DFT results

| formula | symmetry | functional | calculated band gap [eV] |
|---|---|---|---|
| GaGe3 | I-42d | HSE06 | 0.00 |